With MACE-MPA-0 (machine-learned potential), we obtain for the Va_N× defect (site 2 of 2) in NNbTa [P31m, No. 157] (27-atom cell, from the pure elements) a ΔE_f of 3.24 eV.
Calculations on the Va_In× defect (site 6 of 6) in AsIn₃P₂ [P3m1, No. 156] (36-atom cell, from the pure elements) with PBE+D3 (remark: doubtful: it includes the strain energy of another functional's geometry) yield a ΔE_f of 3.09 eV.
With SevenNet-0 (machine-learned potential), we obtain for the Va_Ge× defect in ordered Ge₁.₅Si₁.₅N₄ [R3, No. 146] (28-atom cell, from the pure elements) a ΔE_f of 8.07 eV.
Calculations on a neutral B vacancy in Zn3BN3 [P4/mmm] (28-atom cell, from the pure elements) with PBE yield a ΔE_f of 4.32 eV.
Calculations on the Va_Zn× defect in ordered ZnTe₀.₂₅Se₀.₇₅ [P4̄3m, No. 215] (32-atom cell, from the pure elements) with r2SCAN yield a ΔE_f of 3.17 eV.
With rVV10, we obtain for the Va_Sb× defect in Ge₂SbScTe₅ [P3m1, No. 156] (36-atom cell, from the pure elements) a ΔE_f of 1.11 eV.
With PBE+D3, we obtain for the P_Al× defect (next to 4 P) in Al₃AsP₂ [P3m1, No. 156] (24-atom cell, from the pure elements) (remark: doubtful: it includes the strain energy of another functional's geometry) a ΔE_f of 2.71 eV.
Calculations on the Taᵢ× defect in hexagonal ditantalum nitride [P3̄1m, No. 162] (27-atom cell, N-rich) with rSCAN (remark: doubtful: it includes the strain energy of another functional's geometry) yield a ΔE_f of 11.13 eV.